thermal ALD of Ti5Si3 on Si/Ti-terminated Ti5Si3(0001) from TiCpCl3, then Si2Cl6, then H2, doses: 10 Pa for 2 s then 100 Pa for 10 s then 100 Pa for 10 s, with 5 s purges by a mean-field microkinetic model on r2SCAN+rVV10//rev-vdW-DF2 (worse than guessing on published processes) (remark: this model missed its lab check; the model has no sink for the precursor's carbon, so any that stays limits growth; some by-products' volatility is assumed; no growth of Ti5Si3, with solid TiCl3 favoured; that may be false, as this functional puts deposition too far uphill) => net growth per cycle of silicon at a deposition temperature of 100 °C 0.00 atoms/nm², net growth per cycle of titanium at a deposition temperature of 100 °C 0.00 atoms/nm²